Simulation summary

Crystal; Symmetry; Functional; Remark; Formation energy [eV atom⁻¹]
Ca2LaRuO6; R-3; RPBE; not the ground state; -2.39